DFT results

Compound & Case & Method & Result \\
\hline
rhombohedral yttrium oxide fluoride & Cr dopant on an Y site & DD-RSH-CAM & d_min(Cr–O), q = -3 2.03 Å; off-centre displacement of the Cr atom at charge -3 0.76 Å \\
YAG (yttrium aluminium garnet) & Cr dopant on an Al site, Wyckoff 16a site, 6-fold coordinated by O, mean neighbour distance 1.92 Å & DD-RSH-CAM & d_min(Cr–O), q = -1 2.04 Å; off-centre displacement of the Cr atom at charge -1 0.00 Å \\